Task: estimate the PBEsol ΔSCF on r2SCAN geometries result for Zn-site In next to Zn-site Na (In(Zn)–Na(Zn)) in zincite (ZnO) (charge 0, atom: In with 4 O at 2.02 to 2.09 Å, part of the defect) (remark: such values missed their lab check, which had only other elements).
Answer: In 3d core-level binding energy shift relative to substitutional In on the Zn site in charge state +1 -0.48 eV

Q: What does rev-vdW-DF2//r2SCAN+rVV10 give for the etch step *HfBr2 + HBr(g) → *HfBr2-Br + H (on 1 O), where Br is shared with Hf (HBr splitting its H-Br bond; once the site has reacted with 2 HBr) on bare monoclinic HfO2(001) (1.06 nm² cell) (remark: not checked against measurements; other bonds change too; the product isn't quite the equation's; the surface is metastable, as it has a lower form)?
A: The reaction energy with the separated reactants as the zero of energy is -1.18 eV.

Task: estimate the BEEF-vdW on rev-vdW-DF2 geometries result for an ordered monolayer of the amine C8H19N (R-NH2 → RNH2*, R = octyl) on bare (100)-oriented TiC surface (3.57 molecules per nm², 1 per cell) (remark: this kind of calculation missed its lab check; such changes were mostly too negative).
Answer: WF shift vs. uncoated substrate -1.94 eV

Q: What does ωB97M-V/SMD//B3LYP-D4 give for aqueous Si-C hydrolysis of low-k OSG (cluster model Si(OH)3-CH3) (4 further explicit waters, in pure water, an alternative to the lowest path found, dissociative path) (remark: this method missed its lab check; rough, as a constrained structure stands in for a saddle)?
A: The overall free-energy barrier ΔG‡ (25 °C, largest climb from the reactants or any earlier minimum) is 207.9 kJ mol⁻¹.

Task: estimate the PBE0-D3(BJ) on r2SCAN+rVV10 geometries result for the reaction Zn-O + NH3 → Zn-NH2 + H-O of one molecule with one Zn-O bond in ZnSnO3 in non-crystalline form (at one 1.96 Å bond picked for a low product, with the attacked Zn bonded to 4 O, and the leaving O to 3 Zn and 1 Sn at angles of 98°, 109° and 148° to the bond) (remark: a learned potential made the glass).
Answer: theoretical E_g(Γ) before the molecule arrives 3.13 eV and theoretical Γ-point band gap of the supercell in the pre-reaction complex 3.12 eV

Task: estimate the DD-PBE0 on r2SCAN geometries result for an extra Ni atom in amorphous fluorosilicate glass (SiOF) with 7% F (charge +1, Fermi level at mid-gap, mean over cells' lowest sites) (remark: not checked against measurements; the glass is a bond-switching model).
Answer: solution energy with a gas-phase Ni atom as reference -1.99 eV

Task: estimate the rev-vdW-DF2 with spin-orbit coupling result for a vertical heterostructure of one GaS monolayer on one polar α-In2Se3-type Ga2Te3 monolayer (2×2 on √3×√3 cells, rotated by 30°, the polar layer strained to fit, as the polar layer's dipole switches from away from GaS to toward it) (remark: not checked against measurements; rough, as the gap is nearly or fully closed).
Answer: variation of the conduction band offset (CBO), taken as GaS minus the polar layer -0.652 eV and change in the interlayer electrostatic potential offset (mean over GaS atoms minus mean over polar-layer atoms) 0.626 V

Q: What does r2SCAN+rVV10//rev-vdW-DF2 give for the reaction Pt(MeCp)(CH3)3(g) + 41/4 O2(g) → Pt(s) + 9 CO2(g) + 11/2 H2(g) + 5/2 H2O(g) (remark: this method missed its lab check, putting depositions too far uphill)?
A: The electronic energy of reaction is -40.79 eV, the free energy of reaction, ΔG_r, at 200 °C and a partial pressure of 1 bar for each gas is -44.36 eV, the free energy of reaction, ΔG_r, at 300 °C and a partial pressure of 1 bar for each gas is -44.96 eV and the free energy of reaction, ΔG_r, at 400 °C and a partial pressure of 1 bar for each gas is -45.58 eV.

Task: estimate the r2SCAN result for the bound Br–vacancy pair, with the vacancy on the Pt site, in PtAl2 in #225 (Br next to 8 Al) (remark: not checked against measurements; the lowest interstitial has a host atom off its site, which may take a high barrier to reach; in the undisturbed crystal it would dissolve less, bind to vacancies much more strongly and perhaps move faster).
Answer: interstitial Br–vacancy binding energy without zero-point correction (positive = attractive) 2.44 eV and E_bind(Br_i–vacancy) incl. ZPE (attraction positive) 2.44 eV

Q: What does r2SCAN give for Zn on Ga's site next to interstitial Be in wurtzite GaN in P63mc (charge +1, Cs symmetry)?
A: The average distance between the defect Be atom and 2 neighboring N atoms is 1.653 angstrom and the total spin moment m_spin is 0 μB.

Q: What does HSE06 on r2SCAN geometries give for an O atom (bonded to 1 In, 1 Ga and 2 Zn; 3.11 Å from the defect) at an O vacancy (charge +2; the missing O was bonded to 1 In, 1 Ga and 1 Zn; nearest metals In at 2.1 Å, Ga at 2.4 Å, Zn at 2.7 Å, Ga at 3.6 Å and Ga at 3.7 Å) in amorphous InGaZnO4 generated with a cooling rate of 3 K/ps (remark: such values missed their lab check; a learned potential made the glass; includes a lasting rearrangement of the glass)?
A: The ¹⁷O NMR quadrupolar coupling parameter C_Q is -2.73 MHz.

Task: estimate the RPBE//r2SCAN+rVV10 result for the removal of one surface atom as ZrCl4(g) on hydroxylated monoclinic ZrO2(001), with 7.5 bridging OH per nm², after replacing 5.6 OH per nm² by Cl (1.07 nm² cell) (remark: not checked against measurements; an upper bound).
Answer: energy cost of removal at the easiest site found, with any ligands abstracted from the surface 0.10 eV

Q: What does PBEsol give for the band of the bend of OH bonded to Hf and O (the higher in wavenumber of 2 such; one mode per cell) at the reacting site after the step O-HfCl3* + H2O2 → O-HfCl2(OOH)* + HCl (earlier: HfCl4 binds at O-H and loses Cl as HCl) on hydroxylated (101) face of α-cristobalite SiO2 with 4.9 OH nm⁻² present as single silanols (1.6 nm² cell) (remark: such values missed their lab check in r2SCAN+rVV10; the product may have lower forms)?
A: The harmonic wavenumber is 1259 cm⁻¹.

Q: What does r2SCAN give for F trapped at a vacancy of N in V2N in P-31m (the lowest of the inequivalent N sites) (remark: not checked against measurements)?
A: The log₁₀ c_v for 50% F trapping at 100 °C (c_v in vacancies per host atom) is -14.6, the log₁₀ c_v for 50% F trapping at 400 °C (c_v in vacancies per host atom) is -8.4 and the log₁₀ c_v for 50% F trapping at 800 °C (c_v in vacancies per host atom) is -5.5.

Task: estimate the ωB97M-V/SMD//B3LYP-D4 with no outer waters result for [Ce(NO3)(H2O)7]2+ in water (capped square antiprismatic, doublet, ligand bound by 2 O; ligand, in any protonation state: nitrate).
Answer: lowest Wiberg bond order from Ce to the ligand's O 0.25, maximum Ce–O_ligand Wiberg bond order 0.26, minimum Ce–water Wiberg bond order 0.29 and max. WBI(Ce–OH2) 0.32

Q: What does DD-PBE0 on HSE06 geometries give for O-site C next to interstitial Li (C(O)–Li(i)) in β-Ga2O3 in #12 (charge 0, spin 1/2, on the O site with 4 Ga at a mean 2.01 Å, about C1 symmetry, nucleus: O with 4 Ga at 1.87 to 2.12 Å, 3.09 Å from the atom with the most spin) (remark: this charge is never the stable one)?
A: The ¹⁷O A_iso is -18.5 MHz, the axial component of the ¹⁷O hyperfine tensor, (A∥ − A_iso)/2 is -6.43 MHz, the ¹⁷O quadrupolar coupling constant C_Q is -2.40 MHz and the Voronoi spin population of the atom is 0.039 electrons.